Calculated properties

compound  space group  case  experimental value  method  remark  result
Ag2 Li7 N3  R-3m  -  -  GGA-PBE  -  ΔHf -0.26 eV/atom
Ge1 Ni1 Ti1 V1  Pmn2_1  -  -  GGA-PBEsol  -  electronic DOS in a window of about ±0.2 eV centered on the Fermi energy 1.044 states/eV per atom
Cu3 Ni1  Pm-3m  at the lattice parameters of PtCu3  -  GGA-PBEsol  -  softest optical mode frequency at q = 0 (negative if unstable) 147.9 cm^-1
Na3Cu3P2  Pmmm  -  -  MACE-MPA-0 (machine-learned potential)  without LO-TO splitting  top zone-centre optical mode 517 cm^-1
Au2 In3 Ni2 Sn3  P3m1  -0.8% isotropic strain within the (10-10) plane  -  SevenNet-l3i5 (machine-learned potential)  -  volume per atom 21.6 Å^3/atom
Hg1 Se1 Te1 Zn1  P3m1  -  -  Stillinger-Weber (force field)  -  bulk modulus K 53 GPa
Fe1 Ni1 Pt2  P4/mmm  -2.4% uniaxial strain parallel to [001]  -  EAM (force field)  -  strain energy per atom 1.003 meV atom⁻¹; uniaxial stress (tension positive) -0.938 GPa
Lu1 O7 Si2 Y1  C2/m  -1.5% (100) biaxial strain, out-of-plane dimension fixed  -  r²SCAN  -  average electron effective mass 0.51 m0
Y2CdS4  I-42d  -  Y2CdS4 (spinel, Fd-3m): density 3.94 g/cm³ (calculated from X-ray cell)  GGA-PBE  -  ρ_calc 4.021 g cm⁻³; mean nearest-neighbour (NN) spacing 2.631 Å; a-axis length 9.212 Å; c-axis length 8.146 Å; mean bond length between the Y site and its 6 nearest neighbours 2.762 Å
1T-Sc2CCl2  P-3m1  -  -  rVV10  -  softest optical mode frequency at q = 0 (negative if unstable) 122.8 cm^-1
4H-silicon carbide  -  -0.8% isotropic strain within the (11-20) plane  unstrained SiC (4H, P63mc): band gap 3.26 eV (300 K)  GFN1-xTB (tight binding)  -  calculated band-gap energy 2.38 eV
Al4 S1 Se2 Te1  -  2D form, +2% in-plane uniaxial strain perpendicular to the shortest lattice vector  -  PBEsol+D3  -  average electron effective mass 0.46 m0